First-principles data

r²SCAN predicts that Th2MgGe2 (P4/mbm) has a magnetization M of 0.00 Bohr magnetons per atom. HSE gives Cu2ZnSiTe2Se2 (C2) a calculated bandgap of 1.46 eV. r²SCAN gives zirconium titanium nitride (Zr2TiN) (C222_1) a magnetization M of 0.00 Bohr magnetons per atom. r²SCAN predicts that Cu2CdSiSe4 (Pmn21) has a calculated minimum direct band gap of 0.80 eV.